monoclinic BaSr₃Au₂O₄I₂ (Cm)
functional: PBEsol
remark: doubtful
effective mass of electrons: 0.59 m₀